First-principles data

According to HSE06 on r2SCAN geometries, an O atom (bonded to 1 In, 2 Ga and 1 Zn; 3.65 Å from the defect) at an O vacancy holding one H (charge -1; as H on metal; the missing O was bonded to 1 In, 1 Ga and 2 Zn; nearest metals Ga at 1.7 Å, Zn at 2.0 Å, Zn at 2.4 Å, In at 3.1 Å and Ga at 3.2 Å) in InGaZnO$_4$ (amorphous) (remark: such values missed their lab check; a learned potential made the glass; it may ionize in a larger cell; metals trap two of the electrons, and in HSE06 such forms are almost never as stable as charge +1) has a quadrupole coupling C_Q of ¹⁷O of -2.76 MHz.